Simulation summary

A (001) film of W2MoSi6 (about 10 Å thick ({100} on the underlying tetragonal axes), with Ta for the outermost W) was studied in r2SCAN, where its calculated energy band gap equals 0.00 eV.